First-principles data

| Formula | Space group | Case | Theory | Remark | Isotropic part of the ²⁹Si hyperfine tensor [MHz] | ²⁹Si dipolar hyperfine coupling T (A∥ = a_iso + 2T) [MHz] |
|---|---|---|---|---|---|---|
| 4H-silicon carbide | P63mc | native silicon interstitial (Si_i), 4H polytype, charge +1, spin 1/2, about C1 symmetry, nucleus: Si with 4 C at 1.87 to 1.89 Å, 2.93 Å from the atom with the most spin | r2SCAN on HSE06 geometries | this charge is never the stable one; probably depends on the cell's size; sensitive to the k-mesh; rough, as it's sensitive to the k-mesh; the isotropic part lacks core polarization | -43.6 | -1.31 |
| diamond cubic silicon | Fd-3m | germanium–gold defect pair (Ge_Si–Au_Si), charge 0, spin 3/2, about C3v symmetry, nucleus: Si with 4 Si at 2.35 to 2.36 Å, 6.02 Å from the atom with the most spin, mean of 3 alike | DD-PBE0 on HSE06 geometries | the ground state is unsure; the isotropic part lacks core polarization | -6.68 | -1.46 |